First-principles data

| formula | space group | case | theory | remark | result |
|---|---|---|---|---|---|
| PtSbAs (001) | #198 | 12.4 Å thin film | HSE | doubtful: it includes the strain energy of another functional's geometry | surface energy 0.99 J/m2 |
| Cd3S2Te (010) | #43 | 12.8 Å thin film | r²SCAN | - | electron affinity 4.22 eV |
| Ta3Al2 | P4/mbm | (100) surface, 17.3 Å film | DFT-LDA | doubtful: it includes the strain energy of another functional's geometry | surface energy 2.93 J/m2 |
| L21 GdAu2In (110) | - | 9.8 Å thin film | HSE | - | computed band gap 0.00 eV |